Calculated properties

According to HSE12s, hexagonal Ag3Pt2La (space group P6/mmm, hexagonal) has an electronic DOS in a window of about ±0.4 eV centered on the Fermi energy of 0.298 states/eV per atom.